Computed values

crystal  case  functional  remark  result
α-cristobalite SiO2(101) surface with 4.9 single silanols/nm²  etch step (*O)2Si(OH)2 + H2O(g) + NH3(g) → (*O)Si(OH)3 + *OH + NH3(g) (H2O breaking the Si-O back bond, with NH3 as the proton's relay; once the site has reacted with 1 H2O), periodic slab with a lateral area of 1.63 nm²  r2SCAN+rVV10  -  zero-point contribution to the pre-reaction co-adsorption energy of the two molecules 0.22 eV; change in zero-point energy from isolated reactants to isolated products 0.12 eV
the gas-phase reaction IrCl3 → IrCl2 + Cl  -  a collision-limit estimate on ωB97M(2)//PBE0-D3(BJ)  not checked against measurements; spin-orbit coupling is treated only roughly  upper limit of log10 k∞ (k∞ in s⁻¹) at 200 °C -11.9; upper limit of log10 k∞ (k∞ in s⁻¹) at 300 °C -7.2; upper limit of log10 k∞ (k∞ in s⁻¹) at 400 °C -3.9
amorphous InGaZnO_x (In/Ga/Zn molar ratio 5/1/6)  O atom (neighbours Ga at 1.91 Å (which has 3 O), Zn at 1.96 Å (4 O), Zn at 2.02 Å (4 O), Zn at 2.05 Å (4 O); 2.48 Å from the defect) at an O vacancy (charge 0; the missing O was bonded to 1 In, 1 Ga and 2 Zn; nearest metals Ga at 1.5 Å, In at 2.0 Å, Zn at 2.1 Å, Zn at 2.8 Å and Zn at 2.9 Å), 1 eV broadening, energies calibrated against the measured ZnO peak  LAK with a full core hole on r2SCAN geometries  not checked against measurements; a learned potential made the glass  cross section at the 1st of 2 maxima in the O K-edge NEXAFS spectrum 1.09 Mb; absolute height of the 2nd of 2 peaks in the oxygen K-edge absorption spectrum 0.38 Mb
elementary step CH3NC(CH3)(O)NCH3* → Me-amd* + O* on Ir(111) (Me-amd = N,N'-dimethylacetamidinate)  Me-amd: N,N'-dimethylacetamidinate  rev-vdW-DF2  this method missed its lab check  activation energy (Ea) relative to the adsorbed reactant state 0.38 eV
Si2N2O with an amorphous structure  one N2 molecule, lowest-energy solute site in one amorphous cell, centred 2.38 Å from the nearest atom of the solute-free host, minimum solute–host separation r(N–O) = 2.51 Å  r2SCAN on r2SCAN+rVV10 geometries  not checked against measurements; a learned potential made the glass; for the intact gas, which may also react with the glass  E_sol (vs. free gas, < 0 if bound) 1.08 eV
gaseous Ti(O)H2  name: dihydridooxotitanium  ωB97M-V//ωB97X-D3(BJ)  -  H 1s AO contribution to the ionized MO (vertical ionization) 68 %; Ti 3d AO contribution to the ionized MO (vertical ionization) 23 %; O 2p AO contribution to the ionized MO (vertical ionization) 5 %; r.m.s. radius of the orbital that loses an electron on vertical ionisation 1.6 Å
Lu-substituted wurtzite GaN (16.7% cation-site substitution)  (0001)-oriented film at +3% biaxial strain, single Ga40Lu8N48 special quasirandom structure, lowest unconstrained polarization-switching path found for 48 formula units  DFT-LDA  not checked against measurements  ferroelectric switching energy barrier 80.3 meV per formula unit
C2H5_ad on the NiAl(110) facet terminated by both Al and Ni and already bearing CN at a surface density of 4.3 nm⁻²  simulation cell of 0.94 nm² in the surface plane  r2SCAN+rVV10//rev-vdW-DF2  the same calculation in rev-vdW-DF2 missed its lab check on clean surfaces; the search may have missed a lower arrangement of the layer  formation energy ΔEf with respect to gaseous CH4 and H2 1.52 eV; ΔE_ads relative to the clean surface (positive = weaker adsorption) -0.14 eV
diffusion of the Sc vacancy along the coincidence interface of Al3Sc(111) with Ta-terminated WC-type TaN(0001)  surface cell ratio 1:4, misorientation 0°, ε1 = -1.6% and ε2 = -1.6% in TaN  DFT (r2SCAN)  this method missed its lab check; an idealized interface  ΔEm ([10-1]) 3.38 eV; ΔEm ([-12-1]) 3.38 eV; minimum migration barrier over directions, relative to the bulk value -0.49 eV; migration barrier in the easiest direction minus the bulk's, plus the segregation energy -0.25 eV
the gas-phase dissociative ionization e⁻ + BH3(OH2) → BH3⁺ + H2O + 2 e⁻  -  CCSD(T)//ωB97X-D3(BJ)  not checked against measurements  Eth (thermochemical, 0 K) 12.42 eV
gaseous C2F5I  name: pentafluoroiodoethane  ωB97X-D3(BJ)  -  shortest C–F bond 1.332 Å; length of the longest C–F bond 1.342 Å; carbon–carbon distance 1.552 Å; C-I bond distance 2.128 Å
shorted metal-ferroelectric-metal structure of Pca2_1 HfO2(001) with Mo(110) as top and bottom electrodes  6-cation-plane slab, molybdenum in the bcc structure strained in plane to fit the ferroelectric, abrupt interfaces, no domain walls, polarization taken relative to the cubic CaF2-type phase  TASK on r2SCAN+rVV10 geometries  not checked against measurements; the film is so thin that its interfaces distort its middle  out-of-plane electric field in the film (negative when opposite to the polarization) 1.8 MV/cm